r2SCAN ΔSCF on r2SCAN+rVV10 geometries run on OH-terminated m-ZrO2(001) (7.5 bridging OH nm⁻²), surface Zr atom (bonded to 6 O, and to N of the adsorbate; 1.1 Å below the adsorbate-free surface's top heavy atom) beside the adsorbed product of the step O-H* + Ta(NMe2)5 → O-Ta(NMe2)4* + HNMe2, coverage 0.93 per nm² (remark: its lab check passed, but had no case like this; the product may have lower forms; less sure for a transition metal in a compound) finished: core-level Zr 3d5/2 binding-energy shift (relative to the substrate's own line) = 0.01 eV, initial-state part of the Zr 3d5/2 shift (relative to the substrate's own line) = 0.03 eV, final-state (screening) part of the Zr 3d5/2 shift (relative to the substrate's own line) = -0.02 eV